{"formula": "α-Ta2C", "sg": "P-3m1", "case": "dilute hafnium incorporated on the tantalum sublattice", "xc": "DFT (r2SCAN)", "heat of solution at saturation [eV]": 0.09, "change of volume [Å³ per solute atom]": 2.9}
{"formula": "Fe13 Ga3", "sg": "Amm2", "case": "Fe–Ga exchange defect, charge: 0", "xc": "DFT (r2SCAN)", "energy to exchange two nearby atoms [eV]": 0.05}
{"formula": "4H-SiC", "case": "complex formed by a carbon-on-silicon antisite and aluminum incorporated on the silicon sublattice", "xc": "hybrid DFT (HSE06)", "binding energy (positive if they attract) (Fermi level at the valence band's top) [eV]": 0.23, "binding energy (positive if they attract) (Fermi level at mid-gap) [eV]": 0.00, "binding energy (positive if they attract) (Fermi level at the conduction band's bottom) [eV]": 0.00, "binding energy (positive if they attract) (between neutral defects) [eV]": 0.23}
{"formula": "BiSbAs2", "sg": "R3m", "xc": "r2SCAN+rVV10", "volume [Å³ per atom]": 28}
{"formula": "Ca4Ru2O9", "sg": "P21/c", "case": "(10-1) surface, ending in half a plane of O over Ca2O0.5 (out of Ca3O), O, 3 O, CaRu2, 3 O and O, from the bulk band edges", "xc": "DFT (r2SCAN)", "ionization potential [eV]": 4.2}
{"formula": "tetragonal rutile SnO2", "case": "complex formed by antimony incorporated on the tin sublattice and nitrogen incorporated on the oxygen sublattice", "xc": "hybrid DFT (HSE06)", "remark": "N_O–Sb_Sn(+6) may not be converged; the host may rearrange around N_O–Sb_Sn(+6); shallow levels aren't counted", "highest stable charge [e]": 6}
{"formula": "Ba1 S3 Sn1", "sg": "Pnma", "case": "vanadium incorporated on the tin sublattice", "xc": "r2SCAN+rVV10 with HSE06 band edges", "transition level above valence band (+1/0) [eV]": 0.54, "transition level below conduction band (+1/0) [eV]": 1.15, "transition level above valence band (0/-1) [eV]": 1.16, "transition level below conduction band (0/-1) [eV]": 0.52}
{"formula": "(001)-oriented CsCoCl3·2H2O surface", "sg": "Pcca", "case": "terminated by 2 H over 2 Cl, from the bulk band edges", "xc": "r2SCAN+U", "electron affinity [eV]": 2.7}